DFT (r2SCAN) run on ZnAg6 (space group R-3m) (remark: elastically unstable) finished: theoretical density = 10 g/cm^3
DFT (r2SCAN) run on VAgF6 (space group C2/m) finished: theoretical density = 3.93 g/cm^3
r²SCAN+U run on Cu3FeCmTi3O12 (space group R-3) finished: theoretical density = 6.69 g/cm^3, total magnetic moment = 9 μB per formula unit, ΔEf with SOC = -2.406 eV/atom
DFT (r2SCAN) run on La2AgIn7 (space group P4mm) finished: theoretical density = 7.39 g/cm^3
r²SCAN+rVV10 run on Bi4Sn4Ba3 (space group Immm) finished: theoretical density = 7.17 g/cm^3
DFT (r2SCAN) run on GaZn4Ca2Si3 (space group P-4m2) finished: theoretical density = 4.57 g/cm^3
DFT (r2SCAN) run on MgSnS3O12 (space group R3c) finished: theoretical density = 3.03 g/cm^3 [measured: MgSnS3O12 (rhombohedral): density = 3.2 g/cm³]
DFT (r2SCAN) run on Ta2Sr3O8 (space group R-3m) (remark: elastically unstable) finished: theoretical density = 6.11 g/cm^3
DFT (r2SCAN) run on rhombohedral Co17Y2 finished: theoretical density = 8.21 g/cm^3 [measured: Co17Y2 (Th2Ni17 type, P63/mmc): density = 8.003 g/cm³ (X-ray density)]
r²SCAN+U run on CrGaBiO5 (space group C2/c) finished: theoretical density = 7.07 g/cm^3
DFT (r2SCAN) run on AgK2F4 (space group Cmce) finished: theoretical density = 3.54 g/cm^3
DFT (r2SCAN) run on Ga2InZn (space group P2_1/m) (remark: elastically unstable) finished: theoretical density = 6.82 g/cm^3
DFT (r2SCAN) run on GeS (space group P2_12_12_1) (remark: elastically unstable) finished: theoretical density = 3.75 g/cm^3 [measured: GeS (amorphous): density = 3.31 g/cm³]
DFT (r2SCAN) run on PdYGe3 (space group Cmmm) finished: theoretical density = 7.01 g/cm^3
DFT (r2SCAN) run on Al4Ir3Mn (space group Pmmm) finished: theoretical density = 11.4 g/cm^3
DFT (r2SCAN) run on MgSi (space group Cmcm) (remark: elastically unstable) finished: theoretical density = 2.33 g/cm^3
DFT (r2SCAN) run on Ag2ZrSe2S (space group C2/m) (remark: elastically unstable) finished: theoretical density = 5.85 g/cm^3
DFT (r2SCAN) run on Pd2V2O7 (space group C2/c) finished: theoretical density = 4.05 g/cm^3
DFT (r2SCAN) run on UV2Al20 (space group Fd-3m) finished: theoretical density = 3.94 g/cm^3
DFT (r2SCAN) run on LaScO2Te (space group Cmcm) (remark: elastically unstable) finished: theoretical density = 5.78 g/cm^3
DFT (r2SCAN) run on Rh4Hf3Mg (space group R-3m) (remark: elastically unstable) finished: theoretical density = 12.1 g/cm^3
DFT (r2SCAN) run on RhCaSb2 (space group P4/nmm) finished: theoretical density = 6.63 g/cm^3
DFT (r2SCAN) run on Pt4La2As3P (space group P-4m2) finished: theoretical density = 11.3 g/cm^3
DFT (r2SCAN) run on BaNi5Sn2 (space group Immm) finished: theoretical density = 7.96 g/cm^3
DFT (r2SCAN) run on TiHf3N4 (space group Pm-3m) finished: theoretical density = 11.9 g/cm^3
DFT (r2SCAN) run on ScTl3F6 (space group Fm-3m) finished: theoretical density = 6.57 g/cm^3
r²SCAN+U run on V4Pb3O3F19 (space group Cc) finished: theoretical density = 5.08 g/cm^3
r²SCAN+rVV10 run on Cu2EuKTe4 (space group P4mm) finished: theoretical density = 6.41 g/cm^3
DFT (r2SCAN) run on ZnAg3Ba (space group P6_3/mmc) finished: theoretical density = 7.39 g/cm^3